First-principles data

PBEsol run on FeB-type MnB, at 3 GPa finished: longest B bond length in the first coordination shell = 1.794 Å, relative change in volume ΔV/V_0 = -1.056 %
r2SCAN run on orthorhombic LaThW2B8 (space group Amm2), +0.75% biaxial strain in the (001) plane finished: longest B bond length in the first coordination shell = 2.043 Å, perpendicular strain ε_⊥ along the (001) normal = -0.375 %
PBE run on orthorhombic B5N2As3 (space group Imm2) finished: longest B bond length in the first coordination shell = 1.778 Å
PBEsol run on orthorhombic In2BSbAs2 (space group Imm2), -0.75% biaxial strain in the (001) plane finished: longest B bond length in the first coordination shell = 2.071 Å, perpendicular strain ε_⊥ along the (001) normal = 0.662 %
rev-vdW-DF2 run on monoclinic AlBN2 (space group Pm), +1.2% biaxial strain in the (001) plane finished: longest B bond length in the first coordination shell = 1.376 Å, perpendicular strain ε_⊥ along the (001) normal = -0.647 %
r2SCAN run on orthorhombic CoB (space group Pnma) finished: longest B bond length in the first coordination shell = 2.128 Å
PBE run on monoclinic ordered Hf0.5Ti0.5B (space group P21/m), +0.5% biaxial strain in the (001) plane finished: longest B bond length in the first coordination shell = 1.862 Å, perpendicular strain ε_⊥ along the (001) normal = -0.255 %
PBE+D3(BJ) run on monoclinic AlB5N3P3 (space group Cm), -0.8% biaxial strain in the (001) plane finished: longest B bond length in the first coordination shell = 1.879 Å, perpendicular strain ε_⊥ along the (001) normal = 0.400 %
PBE run on Ni4B3 (space group C2/c), +2% biaxial strain in the (100) plane finished: longest B bond length in the first coordination shell = 2.128 Å, perpendicular strain ε_⊥ along the (100) normal = -1.395 %
PBEsol run on monoclinic MnFeB2 (space group P21/m), -0.5% biaxial strain in the (001) plane finished: longest B bond length in the first coordination shell = 1.790 Å, perpendicular strain ε_⊥ along the (001) normal = 0.536 %
r2SCAN run on monoclinic CoNi2B3 (space group C2/m), at 3 GPa finished: longest B bond length in the first coordination shell = 1.807 Å, relative change in volume ΔV/V_0 = -1.011 %
PBE run on monoclinic CoFe3B4 (space group Pm), -1.2% biaxial strain in the (010) plane finished: longest B bond length in the first coordination shell = 1.816 Å, perpendicular strain ε_⊥ along the (010) normal = 1.252 %
PBEsol run on monoclinic B6N3AsP2 (space group Cm), +3% biaxial strain in the (001) plane finished: longest B bond length in the first coordination shell = 1.944 Å, perpendicular strain ε_⊥ along the (001) normal = -0.555 %
r2SCAN run on orthorhombic OsB2 (space group Pmmn) finished: longest B bond length in the first coordination shell = 1.906 Å
PBE+D3(BJ) run on monoclinic GaB3N2P2 (space group Cm), +1% biaxial strain in the (001) plane finished: longest B bond length in the first coordination shell = 1.676 Å, perpendicular strain ε_⊥ along the (001) normal = -0.540 %
r2SCAN run on monoclinic ordered In0.5Al0.5BN2 (space group Pm), +1% biaxial strain in the (010) plane finished: longest B bond length in the first coordination shell = 1.541 Å, perpendicular strain ε_⊥ along the (010) normal = -0.260 %